At the r2SCAN level, PbSnSSe (R3m) (at 1.5 GPa) (remark: without LO-TO splitting) shows a maximum zone-center phonon frequency (no LO-TO splitting) of 192 cm-1.